First-principles data

[r2SCAN+rVV10] O2 Pb1 Tl2 (P-3m1, trigonal): theoretical density = 10.39 g/cm^3, cohesive energy per atom = 3.52 eV per atom
[r²SCAN] Ag1 As1 Hg1 S3 (Cc, monoclinic): theoretical density = 5.85 g/cm^3, energy relative to competing phases = 4 meV atom⁻¹, cohesive energy per atom = 2.70 eV per atom; vs measured: density = 6.15 g/cm³ (laffittite, calculated from lattice parameters, X-ray)
[rev-vdW-DF2] Br6 Ge1 Rb2 (Fm-3m, cubic): theoretical density = 4.23 g/cm^3, energy relative to competing phases = -7 meV atom⁻¹
[r2SCAN+rVV10] Br1 I7 Nb2 (Pc, monoclinic), no spin: theoretical density = 5.44 g/cm^3, cohesive energy per atom = 3.13 eV per atom